short-circuited Zr(0001)/Pca2_1-Hf<sub>0.5</sub>Zr<sub>0.5</sub>O<sub>2</sub>(001)/Zr(0001) heterostructure, 8 cation planes thick, ordered alloy, hcp Zr strained to fit the film, abrupt single-domain model, polarization counted from cubic fluorite, planes counted from the interface that the polarization points away from | r2SCAN+rVV10 (remark: not checked against measurements; the electrode is strained by up to 6.6%; an electrode reconstructed) | LDOS at E<sub>F</sub> (cation plane 1): 0.19 per eV per cation | LDOS at E<sub>F</sub> (cation plane 2): 0.0086 per eV per cation | LDOS at E<sub>F</sub> (cation plane 3): 0.00066 per eV per cation | LDOS at E<sub>F</sub> (cation plane 4): 9.8e-05 per eV per cation | LDOS at E<sub>F</sub> (cation plane 5): 0.00014 per eV per cation | LDOS at E<sub>F</sub> (cation plane 6): 0.0017 per eV per cation
t-ZrO<sub>2</sub>(100) (space group P42/nmc) between Ti-terminated TiN(111) electrodes in short circuit, 8 cation planes thick, clamped to the polar phase's lattice, pseudocubic indices, fourfold axis in the plane along the polar phase's long axis, rock-salt TiN strained to fit the film, abrupt single-domain model, planes counted from an interface, mean of both sides | r2SCAN+rVV10 (remark: not checked against measurements) | LDOS at E<sub>F</sub> (cation plane 1): 0.33 per eV per cation | LDOS at E<sub>F</sub> (cation plane 2): 0.044 per eV per cation | LDOS at E<sub>F</sub> (cation plane 3): 0.0045 per eV per cation | LDOS at E<sub>F</sub> (cation plane 4): 0.00064 per eV per cation
ferroelectric t-BaTiO<sub>3</sub>(001) (P4mm) between (001)-oriented chromium plates with no voltage across them, 16 cation planes thick, ending in TiO2 below and BaO above, bcc Cr strained to fit the film, single domain, polarized away from the top interface, planes counted from the interface that the polarization points away from | r2SCAN+rVV10 (remark: not checked against measurements; an interface reacted) | LDOS at E<sub>F</sub> (cation plane 1): 0.039 per eV per cation | LDOS at E<sub>F</sub> (cation plane 2): 0.40 per eV per cation | LDOS at E<sub>F</sub> (cation plane 3): 0.0055 per eV per cation | LDOS at E<sub>F</sub> (cation plane 4): 0.53 per eV per cation | LDOS at E<sub>F</sub> (cation plane 5): 0.0053 per eV per cation | LDOS at E<sub>F</sub> (cation plane 6): 0.32 per eV per cation
wurtzite-phase GaN (0001) layer between two grounded O-terminated RuO<sub>2</sub> (101) contacts, 8 cation planes thick, rutile RuO2 strained to fit the film, single domain, planes counted from the interface that the polarization points away from | r2SCAN+rVV10 (remark: not checked against measurements; the electrode is strained by up to 5.2%; an electrode reconstructed; an interface reacted) | LDOS at E<sub>F</sub> (cation plane 1): 0.026 per eV per cation | LDOS at E<sub>F</sub> (cation plane 2): 0.0023 per eV per cation | LDOS at E<sub>F</sub> (cation plane 3): 0.00043 per eV per cation | LDOS at E<sub>F</sub> (cation plane 4): 0.00017 per eV per cation | LDOS at E<sub>F</sub> (cation plane 5): 0.00041 per eV per cation | LDOS at E<sub>F</sub> (cation plane 6): 0.0019 per eV per cation
a shorted capacitor of tetragonal (P4mm) PbTiO3 (001) between Pt(001) electrodes, 17 cation planes thick, ending in TiO2, fcc Pt strained to fit the film, abrupt single-domain model, with Zr in place of all the outermost cations at its top interface, polarized toward the top interface, planes counted from the interface that the polarization points away from | r2SCAN+rVV10 (remark: not checked against measurements) | LDOS at E<sub>F</sub> (cation plane 1): 0.036 per eV per cation | LDOS at E<sub>F</sub> (cation plane 2): 0.0029 per eV per cation | LDOS at E<sub>F</sub> (cation plane 3): 0.00060 per eV per cation | LDOS at E<sub>F</sub> (cation plane 4): 5.4e-05 per eV per cation | LDOS at E<sub>F</sub> (cation plane 5): 1.5e-05 per eV per cation | LDOS at E<sub>F</sub> (cation plane 6): 3.4e-06 per eV per cation
short-circuited Nb(110)/Pca2_1-ZrO<sub>2</sub>(001)/Nb(110) heterostructure, 8 cation planes thick, bcc Nb strained to fit the film, abrupt single-domain model, polarization counted from cubic fluorite, planes counted from the interface that the polarization points away from | r2SCAN+rVV10 (remark: not checked against measurements) | LDOS at E<sub>F</sub> (cation plane 1): 0.15 per eV per cation | LDOS at E<sub>F</sub> (cation plane 2): 0.011 per eV per cation | LDOS at E<sub>F</sub> (cation plane 3): 0.0010 per eV per cation | LDOS at E<sub>F</sub> (cation plane 4): 0.00016 per eV per cation | LDOS at E<sub>F</sub> (cation plane 5): 0.00032 per eV per cation | LDOS at E<sub>F</sub> (cation plane 6): 0.0037 per eV per cation
shorted HfO<sub>2</sub>-based FeCAP (Pca21 phase, (111) orientation) with Rh(111) electrodes, 6 cation planes thick, fcc Rh strained to fit the film, abrupt single-domain model, polarization counted from cubic fluorite, planes counted from the interface that the polarization points away from | r2SCAN+rVV10 (remark: not checked against measurements) | LDOS at E<sub>F</sub> (cation plane 1): 0.049 per eV per cation | LDOS at E<sub>F</sub> (cation plane 2): 0.0027 per eV per cation | LDOS at E<sub>F</sub> (cation plane 3): 0.00014 per eV per cation | LDOS at E<sub>F</sub> (cation plane 4): 0.00023 per eV per cation | LDOS at E<sub>F</sub> (cation plane 5): 0.0045 per eV per cation | LDOS at E<sub>F</sub> (cation plane 6): 0.078 per eV per cation
a shorted capacitor of polar (Pca21) Hf0.5Zr0.5O2 (001) between Pt(111) electrodes, 8 cation planes thick, ordered alloy, fcc Pt strained to fit the film, abrupt single-domain model, polarization counted from cubic fluorite, polarized from bottom to top, with one O moved from the film's outermost layer into the electrode at the bottom interface, one per 53 Å², neutral cell, planes counted from the interface that the polarization points away from | r2SCAN+rVV10 (remark: not checked against measurements; the electrode is strained by up to 5.7%; an electrode reconstructed) | LDOS at E<sub>F</sub> (cation plane 1): 0.030 per eV per cation | LDOS at E<sub>F</sub> (cation plane 2): 0.0015 per eV per cation | LDOS at E<sub>F</sub> (cation plane 3): 0.00012 per eV per cation | LDOS at E<sub>F</sub> (cation plane 4): 1.1e-05 per eV per cation | LDOS at E<sub>F</sub> (cation plane 5): 2.9e-05 per eV per cation | LDOS at E<sub>F</sub> (cation plane 6): 0.00040 per eV per cation
a shorted capacitor of tetragonal (P4mm) PbTiO3 (001) between SrO-ended SrRuO3(001) electrodes, 17 cation planes thick, ending in TiO2, cubic perovskite SrRuO3 strained to fit the film, abrupt single-domain model, with Sn in place of all the outermost cations at its top interface, polarized away from the top interface, planes counted from the interface that the polarization points away from | r2SCAN+rVV10 (remark: not checked against measurements) | LDOS at E<sub>F</sub> (cation plane 1): 0.0047 per eV per cation | LDOS at E<sub>F</sub> (cation plane 2): 0.00062 per eV per cation | LDOS at E<sub>F</sub> (cation plane 3): 0.00059 per eV per cation | LDOS at E<sub>F</sub> (cation plane 4): 1.2e-05 per eV per cation | LDOS at E<sub>F</sub> (cation plane 5): 4e-05 per eV per cation | LDOS at E<sub>F</sub> (cation plane 6): 9.6e-07 per eV per cation
wurtzite Al<sub>0.67</sub>Sc<sub>0.33</sub>N(0001) capacitor with short-circuited Pd(111) electrodes, thickness 8 cation layers, zigzag-chain ordering of the minority cation, fcc-Pd strained to the film's in-plane lattice, single domain, abrupt interfaces, P pointing from the first layer to the last | r2SCAN+rVV10 (remark: not checked against measurements) | LDOS at E<sub>F</sub> (cation plane 1): 0.021 per eV per cation | LDOS at E<sub>F</sub> (cation plane 2): 0.0045 per eV per cation | LDOS at E<sub>F</sub> (cation plane 3): 0.00050 per eV per cation | LDOS at E<sub>F</sub> (cation plane 4): 0.00013 per eV per cation | LDOS at E<sub>F</sub> (cation plane 5): 0.00027 per eV per cation | LDOS at E<sub>F</sub> (cation plane 6): 0.00072 per eV per cation
a shorted capacitor of tetragonal (P4mm) BaTiO3 (001) between Pt(001) electrodes, 9 cation planes thick, ending in BaO, fcc Pt strained to fit the film, abrupt single-domain model, planes counted from the interface that the polarization points away from | r2SCAN+rVV10 (remark: not checked against measurements) | LDOS at E<sub>F</sub> (cation plane 1): 0.013 per eV per cation | LDOS at E<sub>F</sub> (cation plane 2): 0.022 per eV per cation | LDOS at E<sub>F</sub> (cation plane 3): 0.00029 per eV per cation | LDOS at E<sub>F</sub> (cation plane 4): 0.0015 per eV per cation | LDOS at E<sub>F</sub> (cation plane 5): 1.3e-05 per eV per cation | LDOS at E<sub>F</sub> (cation plane 6): 0.00057 per eV per cation
zero-bias junction of FE Hf<sub>0.5</sub>Zr<sub>0.5</sub>O<sub>2</sub>(001) (Pca2_1) with O-terminated IrO<sub>2</sub>(100) on both sides, 8 cation planes thick, ordered alloy, rutile IrO2 strained to fit the film, abrupt single-domain model, polarization counted from cubic fluorite, polarized from bottom to top, with one O vacancy in the outermost layer at the top interface, one per 79 Å², neutral cell, planes counted from the interface that the polarization points away from | r2SCAN+rVV10 (remark: not checked against measurements; the film became distorted at an interface) | LDOS at E<sub>F</sub> (cation plane 1): 0.052 per eV per cation | LDOS at E<sub>F</sub> (cation plane 2): 0.0031 per eV per cation | LDOS at E<sub>F</sub> (cation plane 3): 0.00037 per eV per cation | LDOS at E<sub>F</sub> (cation plane 4): 2.5e-05 per eV per cation | LDOS at E<sub>F</sub> (cation plane 5): 1.4e-05 per eV per cation | LDOS at E<sub>F</sub> (cation plane 6): 0.00013 per eV per cation
wurtzite Al<sub>0.67</sub>Sc<sub>0.33</sub>N(0001) capacitor with short-circuited Pt(111) electrodes, 8 cation planes thick, ordered alloy with zigzag chains of the rarer cation, at +2% biaxial strain, fcc Pt strained to fit the film, abrupt single-domain model, planes counted from the interface that the polarization points away from | r2SCAN+rVV10 (remark: not checked against measurements) | LDOS at E<sub>F</sub> (cation plane 1): 0.022 per eV per cation | LDOS at E<sub>F</sub> (cation plane 2): 0.0051 per eV per cation | LDOS at E<sub>F</sub> (cation plane 3): 0.00058 per eV per cation | LDOS at E<sub>F</sub> (cation plane 4): 0.00019 per eV per cation | LDOS at E<sub>F</sub> (cation plane 5): 0.00038 per eV per cation | LDOS at E<sub>F</sub> (cation plane 6): 0.0013 per eV per cation
a shorted capacitor of polar (Pca21) Hf0.5Zr0.5O2 (001) between Ti-ended TiN(111) electrodes, 8 cation planes thick, ordered alloy, rock-salt TiN strained to fit the film, abrupt single-domain model, polarization counted from cubic fluorite, polarized from bottom to top, with one O vacancy between cation planes 7 and 8 from the bottom, on a site that is fourfold in the bulk, one per 79 Å², neutral cell, planes counted from the interface that the polarization points away from | r2SCAN+rVV10 (remark: not checked against measurements; the film became distorted at an interface) | LDOS at E<sub>F</sub> (cation plane 1): 0.23 per eV per cation | LDOS at E<sub>F</sub> (cation plane 2): 0.013 per eV per cation | LDOS at E<sub>F</sub> (cation plane 3): 0.0018 per eV per cation | LDOS at E<sub>F</sub> (cation plane 4): 0.00040 per eV per cation | LDOS at E<sub>F</sub> (cation plane 5): 0.0018 per eV per cation | LDOS at E<sub>F</sub> (cation plane 6): 0.025 per eV per cation
short-circuited Mo(110)/Pca2_1-Hf<sub>0.5</sub>Zr<sub>0.5</sub>O<sub>2</sub>(001)/Mo(110) heterostructure, 8 cation planes thick, ordered alloy, bcc Mo strained to fit the film, abrupt single-domain model, polarization counted from cubic fluorite, with 1/2 O added and 1/2 H added for each outermost cation at its top interface, polarized away from the top interface, planes counted from the interface that the polarization points away from | r2SCAN+rVV10 (remark: not checked against measurements) | LDOS at E<sub>F</sub> (cation plane 1): 0.028 per eV per cation | LDOS at E<sub>F</sub> (cation plane 2): 0.0017 per eV per cation | LDOS at E<sub>F</sub> (cation plane 3): 0.00012 per eV per cation | LDOS at E<sub>F</sub> (cation plane 4): 1e-05 per eV per cation | LDOS at E<sub>F</sub> (cation plane 5): 4.3e-05 per eV per cation | LDOS at E<sub>F</sub> (cation plane 6): 0.00060 per eV per cation
zero-bias junction of FE Hf<sub>0.5</sub>Zr<sub>0.5</sub>O<sub>2</sub>(001) (Pca2_1) with V-terminated VN(111) on both sides, 8 cation planes thick, ordered alloy, rock-salt VN strained to fit the film, abrupt single-domain model, polarization counted from cubic fluorite, planes counted from the interface that the polarization points away from | r2SCAN+rVV10 (remark: not checked against measurements) | LDOS at E<sub>F</sub> (cation plane 1): 0.10 per eV per cation | LDOS at E<sub>F</sub> (cation plane 2): 0.0045 per eV per cation | LDOS at E<sub>F</sub> (cation plane 3): 0.00045 per eV per cation | LDOS at E<sub>F</sub> (cation plane 4): 4e-05 per eV per cation | LDOS at E<sub>F</sub> (cation plane 5): 5.8e-05 per eV per cation | LDOS at E<sub>F</sub> (cation plane 6): 0.00063 per eV per cation
a shorted capacitor of tetragonal (P4mm) PbTiO3 (001) between Ir-ended IrAl(001) electrodes, 16 cation planes thick, ending in TiO2 below and PbO above, CsCl-type IrAl strained to fit the film, abrupt single-domain model, polarized toward the top interface, planes counted from the interface that the polarization points away from | r2SCAN+rVV10 (remark: not checked against measurements; the electrode is strained by up to 8.3%) | LDOS at E<sub>F</sub> (cation plane 1): 0.12 per eV per cation | LDOS at E<sub>F</sub> (cation plane 2): 0.0095 per eV per cation | LDOS at E<sub>F</sub> (cation plane 3): 0.0046 per eV per cation | LDOS at E<sub>F</sub> (cation plane 4): 0.00028 per eV per cation | LDOS at E<sub>F</sub> (cation plane 5): 0.00016 per eV per cation | LDOS at E<sub>F</sub> (cation plane 6): 7.4e-06 per eV per cation
wurtzite Al<sub>0.67</sub>Sc<sub>0.33</sub>N(0001) capacitor with short-circuited Al(111) electrodes, 8 cation planes thick, ordered alloy with zigzag chains of the rarer cation, fcc Al strained to fit the film, abrupt single-domain model, with 1/3 H added for each outermost cation at its top interface, polarized toward the top interface, planes counted from the interface that the polarization points away from | r2SCAN+rVV10 (remark: not checked against measurements; an electrode reconstructed) | LDOS at E<sub>F</sub> (cation plane 1): 0.023 per eV per cation | LDOS at E<sub>F</sub> (cation plane 2): 0.0031 per eV per cation | LDOS at E<sub>F</sub> (cation plane 3): 0.00046 per eV per cation | LDOS at E<sub>F</sub> (cation plane 4): 0.00010 per eV per cation | LDOS at E<sub>F</sub> (cation plane 5): 0.00011 per eV per cation | LDOS at E<sub>F</sub> (cation plane 6): 0.00058 per eV per cation
short-circuited W(110)/Pca2_1-Hf<sub>0.5</sub>Zr<sub>0.5</sub>O<sub>2</sub>(001)/W(110) heterostructure, 8 cation planes thick, ordered alloy, bcc W strained to fit the film, abrupt single-domain model, polarization counted from cubic fluorite, with Ti in place of all the outermost cations at its top interface, polarized away from the top interface, planes counted from the interface that the polarization points away from | r2SCAN+rVV10 (remark: not checked against measurements) | LDOS at E<sub>F</sub> (cation plane 1): 0.29 per eV per cation | LDOS at E<sub>F</sub> (cation plane 2): 0.0079 per eV per cation | LDOS at E<sub>F</sub> (cation plane 3): 0.00040 per eV per cation | LDOS at E<sub>F</sub> (cation plane 4): 2.7e-05 per eV per cation | LDOS at E<sub>F</sub> (cation plane 5): 4.7e-05 per eV per cation | LDOS at E<sub>F</sub> (cation plane 6): 0.00057 per eV per cation
zero-bias junction of FE HfO<sub>2</sub>(001) (Pca2_1) with Zr-terminated ZrN(111) on both sides, t = 8 cation layers, B1 ZrN strain-matched to the film, abrupt monodomain model, P = 0 for cubic fluorite, P pointing from the first layer to the last | r2SCAN+rVV10 (remark: not checked against measurements; the electrode is strained by up to 6.9%) | LDOS at E<sub>F</sub> (cation plane 1): 0.27 per eV per cation | LDOS at E<sub>F</sub> (cation plane 2): 0.021 per eV per cation | LDOS at E<sub>F</sub> (cation plane 3): 0.0012 per eV per cation | LDOS at E<sub>F</sub> (cation plane 4): 0.00021 per eV per cation | LDOS at E<sub>F</sub> (cation plane 5): 0.00070 per eV per cation | LDOS at E<sub>F</sub> (cation plane 6): 0.0080 per eV per cation
wurtzite-phase Al<sub>0.67</sub>Sc<sub>0.33</sub>N (0001) layer between two grounded V-terminated VN (111) contacts, 8 cation monolayers, alloy ordered with zigzag chains of the minor cation, misfit taken up by straining the rocksalt VN, atomically abrupt interfaces, no domain walls, numbering starts at the interface with negative polarization charge | r2SCAN+rVV10 (remark: not checked against measurements; an electrode reconstructed) | LDOS at E<sub>F</sub> (cation plane 1): 0.043 per eV per cation | LDOS at E<sub>F</sub> (cation plane 2): 0.0044 per eV per cation | LDOS at E<sub>F</sub> (cation plane 3): 0.00046 per eV per cation | LDOS at E<sub>F</sub> (cation plane 4): 8.8e-05 per eV per cation | LDOS at E<sub>F</sub> (cation plane 5): 0.00021 per eV per cation | LDOS at E<sub>F</sub> (cation plane 6): 0.0013 per eV per cation
short-circuited Cu(110)/Pca2_1-Hf<sub>0.5</sub>Zr<sub>0.5</sub>O<sub>2</sub>(001)/Cu(110) heterostructure, 8 cation layers, ordered alloy, fcc Cu strained to match the film, abrupt interfaces, single domain, polarization referenced to cubic fluorite, layers numbered along the polarization direction | r2SCAN+rVV10 (remark: not checked against measurements) | LDOS at E<sub>F</sub> (cation plane 1): 0.050 per eV per cation | LDOS at E<sub>F</sub> (cation plane 2): 0.0031 per eV per cation | LDOS at E<sub>F</sub> (cation plane 3): 0.00019 per eV per cation | LDOS at E<sub>F</sub> (cation plane 4): 1.9e-05 per eV per cation | LDOS at E<sub>F</sub> (cation plane 5): 5.1e-05 per eV per cation | LDOS at E<sub>F</sub> (cation plane 6): 0.00066 per eV per cation
ferroelectric t-BaTiO<sub>3</sub>(001) (P4mm) between (001)-oriented gold plates with no voltage across them, 17 cation planes thick, ending in BaO, fcc Au strained to fit the film, abrupt single-domain model, planes counted from the interface that the polarization points away from | r2SCAN+rVV10 (remark: not checked against measurements) | LDOS at E<sub>F</sub> (cation plane 1): 0.0082 per eV per cation | LDOS at E<sub>F</sub> (cation plane 2): 0.017 per eV per cation | LDOS at E<sub>F</sub> (cation plane 3): 0.00031 per eV per cation | LDOS at E<sub>F</sub> (cation plane 4): 0.0016 per eV per cation | LDOS at E<sub>F</sub> (cation plane 5): 1.6e-05 per eV per cation | LDOS at E<sub>F</sub> (cation plane 6): 0.00013 per eV per cation
a shorted capacitor of polar (Pca21) Hf0.5Zr0.5O2 (111) between Ru(0001) electrodes, 6 cation planes thick, ordered alloy, hcp Ru strained to fit the film, abrupt single-domain model, polarization counted from cubic fluorite, polarized from bottom to top, with one added H atom just above cation plane 5 from the bottom (by its place in the cubic fluorite), one per 45 Å², neutral cell, planes counted from the interface that the polarization points away from | r2SCAN+rVV10 (remark: not checked against measurements) | LDOS at E<sub>F</sub> (cation plane 1): 0.092 per eV per cation | LDOS at E<sub>F</sub> (cation plane 2): 0.0054 per eV per cation | LDOS at E<sub>F</sub> (cation plane 3): 0.00028 per eV per cation | LDOS at E<sub>F</sub> (cation plane 4): 0.00031 per eV per cation | LDOS at E<sub>F</sub> (cation plane 5): 0.0067 per eV per cation | LDOS at E<sub>F</sub> (cation plane 6): 0.14 per eV per cation